Computed values

compound & symmetry & case & method & remark & result \\
\hline
Ga$_3$CuIr$_4$La$_2$ & No. 115 & neutral copper self-interstitial, 30-site supercell & r2SCAN+SOC & doubtful: the average over energy may be far from the value at the Fermi level itself, and can even change the other way & density of states within about 0.4 eV of the Fermi level 0.413 states/eV per atom \\
Co$_5$B$_2$Si & No. 69 & iridium-on-cobalt substitution (3-fold site), 1 of 20 replaced & GGA-PBEsol & - & density of states within about 0.4 eV of the Fermi level 0.962 states/eV per atom; spin polarisation near the Fermi level -24.49 %; net spin moment of the cell 7.345 μB; largest spin moment on one atom 0.630 μB \\